Calculated properties

Calculations on Ni3RhPt4 (space group I4/mmm) with r²SCAN yield an interband ε_2 at 0.5 eV of 109, an interband ε_2 at 0.75 eV of 82, an interband ε_2 at 1 eV of 66, an interband ε_2 at 1.25 eV of 44, an interband ε_2 at 1.5 eV of 37 and an interband ε_2 at 2 eV of 25.

Calculations on ordered RuGe₀.₅Si₀.₅ (space group P4/mmm) with r²SCAN yield an interband ε_2 at 0.5 eV of 21, an interband ε_2 at 0.75 eV of 11, an interband ε_2 at 1 eV of 8.3, an interband ε_2 at 1.25 eV of 7.8, an interband ε_2 at 1.5 eV of 9.4 and an interband ε_2 at 2 eV of 13.

With r²SCAN, we obtain for Y₂Mg₁₇ (space group R3̄m) an interband ε_2 at 0.5 eV of 130, an interband ε_2 at 0.75 eV of 74, an interband ε_2 at 1 eV of 55, an interband ε_2 at 1.25 eV of 43, an interband ε_2 at 1.5 eV of 41 and an interband ε_2 at 2 eV of 23.

With r2SCAN+rVV10, we obtain for La₄SbAsTe₂ (space group P2/m) an interband ε_2 at 3 eV of 7.5 and an interband ε_2 at 5 eV of 8.7.

Calculations on TmCuPb (space group P63mc) with r²SCAN yield an interband ε_2 at 0.5 eV of 2.8, an interband ε_2 at 0.75 eV of 3.7, an interband ε_2 at 1 eV of 18, an interband ε_2 at 1.25 eV of 18, an interband ε_2 at 1.5 eV of 15 and an interband ε_2 at 2 eV of 36.

Calculations on SrAlGe (space group P6₃/mmc) with r²SCAN yield an interband ε_2 at 0.5 eV of 13, an interband ε_2 at 0.75 eV of 23, an interband ε_2 at 1 eV of 9.8, an interband ε_2 at 1.25 eV of 6.8, an interband ε_2 at 1.5 eV of 5.6 and an interband ε_2 at 2 eV of 10.

With r²SCAN, we obtain for BaMgPd (space group Pnma) an interband ε_2 at 3 eV of 8.6 and an interband ε_2 at 5 eV of 3.3.

Calculations on Ca₅Pd₄ (space group C2/m) with r²SCAN yield an interband ε_2 at 0.5 eV of 58, an interband ε_2 at 0.75 eV of 39, an interband ε_2 at 1 eV of 29, an interband ε_2 at 1.25 eV of 25, an interband ε_2 at 1.5 eV of 17 and an interband ε_2 at 2 eV of 8.9.

With r²SCAN, we obtain for Sr₂Pt₃AgAs₄ (space group P4̄m2) an interband ε_2 at 0.5 eV of 40, an interband ε_2 at 0.75 eV of 29, an interband ε_2 at 1 eV of 31, an interband ε_2 at 1.25 eV of 34, an interband ε_2 at 1.5 eV of 22 and an interband ε_2 at 2 eV of 8.2.

With r²SCAN, we obtain for Sr₃Pt₄Ga₄ (space group Immm) an interband ε_2 at 3 eV of 7.3 and an interband ε_2 at 5 eV of 3.9.

With r²SCAN, we obtain for Zr₂Te (space group C2/m) an interband ε_2 at 0.5 eV of 50, an interband ε_2 at 0.75 eV of 38, an interband ε_2 at 1 eV of 32, an interband ε_2 at 1.25 eV of 27, an interband ε_2 at 1.5 eV of 25 and an interband ε_2 at 2 eV of 23.

With r²SCAN, we obtain for Hf₂MoZn₂ (space group Cmmm) an interband ε_2 at 3 eV of 17 and an interband ε_2 at 5 eV of 10.

Calculations on SrY3Ag4 (space group P4/mmm) with r²SCAN yield an interband ε_2 at 0.5 eV of 53, an interband ε_2 at 0.75 eV of 44, an interband ε_2 at 1 eV of 19, an interband ε_2 at 1.25 eV of 9.6, an interband ε_2 at 1.5 eV of 5.4 and an interband ε_2 at 2 eV of 5.1.

With r2SCAN+rVV10, we obtain for BaIn₂Sb₂ (space group P6₃/mmc) an interband ε_2 at 0.5 eV of 1.6, an interband ε_2 at 0.75 eV of 1.6, an interband ε_2 at 1 eV of 1.8, an interband ε_2 at 1.25 eV of 2.6, an interband ε_2 at 1.5 eV of 3.9 and an interband ε_2 at 2 eV of 12.

With r²SCAN, we obtain for La₄MgAg (space group P4/mmm) an interband ε_2 at 0.5 eV of 55, an interband ε_2 at 0.75 eV of 50, an interband ε_2 at 1 eV of 41, an interband ε_2 at 1.25 eV of 32, an interband ε_2 at 1.5 eV of 28 and an interband ε_2 at 2 eV of 20.

With r²SCAN, we obtain for MgPt₇Ge₂ (space group I4/mmm) an interband ε_2 at 3 eV of 13 and an interband ε_2 at 5 eV of 6.3.

With r²SCAN, we obtain for ordered Zr₀.₂Ti₀.₈Ir (space group P4/mmm) an interband ε_2 at 3 eV of 23 and an interband ε_2 at 5 eV of 15.

Calculations on Cu2Au6Ga (space group P42/mnm) with r²SCAN yield an interband ε_2 at 0.5 eV of 98, an interband ε_2 at 0.75 eV of 60, an interband ε_2 at 1 eV of 36, an interband ε_2 at 1.25 eV of 17, an interband ε_2 at 1.5 eV of 10 and an interband ε_2 at 2 eV of 5.5.

With r²SCAN, we obtain for RuPdPt₂ (space group P4/mmm) an interband ε_2 at 0.5 eV of 185, an interband ε_2 at 0.75 eV of 132, an interband ε_2 at 1 eV of 92, an interband ε_2 at 1.25 eV of 61, an interband ε_2 at 1.5 eV of 40 and an interband ε_2 at 2 eV of 26.

With r²SCAN, we obtain for Ti₂WAu (space group P4/mmm) an interband ε_2 at 0.5 eV of 53, an interband ε_2 at 0.75 eV of 31, an interband ε_2 at 1 eV of 28, an interband ε_2 at 1.25 eV of 25, an interband ε_2 at 1.5 eV of 23 and an interband ε_2 at 2 eV of 28.

With r²SCAN, we obtain for Chevrel-phase NaMo₆Se₈ an interband ε_2 at 0.5 eV of 19, an interband ε_2 at 0.75 eV of 12, an interband ε_2 at 1 eV of 6.4, an interband ε_2 at 1.25 eV of 4.5, an interband ε_2 at 1.5 eV of 2.9 and an interband ε_2 at 2 eV of 5.5.

Calculations on CaPdCu₄ (space group P6̄m2) with r²SCAN yield an interband ε_2 at 3 eV of 9.0 and an interband ε_2 at 5 eV of 4.4.

With r²SCAN, we obtain for Ca₂Cu₄InSn₃ (space group P4̄m2) an interband ε_2 at 0.5 eV of 50, an interband ε_2 at 0.75 eV of 31, an interband ε_2 at 1 eV of 17, an interband ε_2 at 1.25 eV of 15, an interband ε_2 at 1.5 eV of 14 and an interband ε_2 at 2 eV of 14.

With r²SCAN, we obtain for LaPdPtSi₂ (space group P4/nmm) an interband ε_2 at 0.5 eV of 52, an interband ε_2 at 0.75 eV of 42, an interband ε_2 at 1 eV of 36, an interband ε_2 at 1.25 eV of 22, an interband ε_2 at 1.5 eV of 15 and an interband ε_2 at 2 eV of 11.

Calculations on TaIrAu (space group Imm2) with r²SCAN yield an interband ε_2 at 3 eV of 27 and an interband ε_2 at 5 eV of 14.

With r²SCAN, we obtain for ScIn7 (space group Fm-3m) an interband ε_2 at 0.5 eV of 202, an interband ε_2 at 0.75 eV of 103, an interband ε_2 at 1 eV of 63, an interband ε_2 at 1.25 eV of 46, an interband ε_2 at 1.5 eV of 35 and an interband ε_2 at 2 eV of 23.

With r²SCAN, we obtain for Zr₅SiSb₃ (space group P6₃/mcm) an interband ε_2 at 0.5 eV of 65, an interband ε_2 at 0.75 eV of 46, an interband ε_2 at 1 eV of 36, an interband ε_2 at 1.25 eV of 42, an interband ε_2 at 1.5 eV of 35 and an interband ε_2 at 2 eV of 19.

With r²SCAN, we obtain for NbGe₂ (space group P6₄22) an interband ε_2 at 3 eV of 25 and an interband ε_2 at 5 eV of 17.

Calculations on PdCuAu6 (space group P4/mmm) with r²SCAN yield an interband ε_2 at 0.5 eV of 37, an interband ε_2 at 0.75 eV of 14, an interband ε_2 at 1 eV of 7.5, an interband ε_2 at 1.25 eV of 6.9, an interband ε_2 at 1.5 eV of 9.1 and an interband ε_2 at 2 eV of 9.3.

With r²SCAN, we obtain for Ti₃W (space group Cmcm) an interband ε_2 at 3 eV of 17 and an interband ε_2 at 5 eV of 11.

Calculations on La₈CuAg₂ (space group C2/m) with r²SCAN yield an interband ε_2 at 3 eV of 8.1 and an interband ε_2 at 5 eV of 4.0.

Calculations on Sc5PdPt4 (space group P4/mmm) with r²SCAN yield an interband ε_2 at 3 eV of 2.8 and an interband ε_2 at 5 eV of 19.